Computed values

Compound  Method  Energy from the start [eV]
Si: silicon with 2 O and 2 P added, and 2 Si removed, in charge state +1, structure b71c42  r²SCAN  -0.16